Computed values

Sn replacing In, plus added H, near the interface of an amorphous HfO2 layer on amorphous In2O3, distance from interface 1 into the amorphous In2O3: 6.6 Å by hybrid DFT (HSE06) (remark: one site in one model; not checked against measurements) → passivation reaction energy referenced to H2 molecules, with the Fermi level at mid-gap of amorphous In2O3 (negative = exothermic) -2.70 eV
Si vacancy with added H near the interface of SiO2 on Si(001) (model 3), 3.4 Å from interface 1 on the Si side by HISS (remark: one site in one model; a nearby site is lower; a lower state of another sort isn't counted; includes a wider rearrangement of the stack; not checked against measurements) → passivation energy relative to H2 molecules (negative if exothermic) with the Fermi level at Si midgap -0.63 eV
O vacancy with 2 added H atoms near the amorphous Al2O3/amorphous InGa3Zn2O8 interface, distance from interface 2 into the amorphous InGa3Zn2O8: 0.8 Å by HISS (remark: one site in one model; a lower structure may be missing; the passivant doesn't stay bonded at the defect; not checked against measurements) → passivation reaction energy referenced to H2 molecules, with the Fermi level at mid-gap of amorphous InGa3Zn2O8 (negative = exothermic) -3.80 eV
V_O with added H near the a-Al2O3/a-InGaZnO4 interface, distance from interface 1 into the amorphous Al2O3: 0.6 Å by hybrid DFT (HSE06) (remark: one site in one model; a lower structure may be missing; the passivant doesn't stay bonded at the defect; its depth differs with its charge; not checked against measurements) → passivation reaction energy referenced to H2 molecules, with the Fermi level at mid-gap of amorphous InGaZnO4 (negative = exothermic) -1.77 eV
dangling bond on twofold Al-coordinated O with H added near the interface between amorphous Al2O3 and a MoS2 monolayer, distance from interface 1 into the amorphous Al2O3: 1.2 Å by HSE06+D3(BJ) (remark: one site in one model; a lower structure may be missing; not checked against measurements) → passivation reaction energy (negative if exothermic) exchanging atoms with H2 molecules (Fermi level at mid-gap of monolayer MoS2) -2.52 eV
V_O with added H near the a-HfO2/a-InGaZn4O7 interface, distance from interface 2 into the amorphous InGaZn4O7: 0.9 Å by DFT (r2SCAN) (remark: one site in one model; the passivant doesn't stay bonded at the defect; a nearby site is lower; a lower state of another sort isn't counted; includes a wider rearrangement of the stack; not checked against measurements) → passivation reaction energy referenced to H2 molecules, with the Fermi level at mid-gap of amorphous InGaZn4O7 (negative = exothermic) -2.62 eV
O dangling bond (backed by one Ge) with added H near the interface of GeO2 on Ge(001) (model 2), distance from interface 2 into the amorphous GeO2: 4.3 Å by HISS (remark: one site in one model; a lower structure may be missing; includes a wider rearrangement of the stack; not checked against measurements) → passivation energy relative to H2 molecules (negative if exothermic) with the Fermi level at Ge midgap -1.99 eV
O vacancy with 2 added H atoms near the amorphous Al2O3/amorphous InGaZn4O7 interface, distance from interface 1 into the amorphous Al2O3: 0.7 Å by hybrid DFT (HSE06) (remark: one site in one model; includes a wider rearrangement of the stack; a lower structure may be missing; the passivant doesn't stay bonded at the defect; not checked against measurements) → passivation reaction energy referenced to H2 molecules, with the Fermi level at mid-gap of amorphous InGaZn4O7 (negative = exothermic) -3.32 eV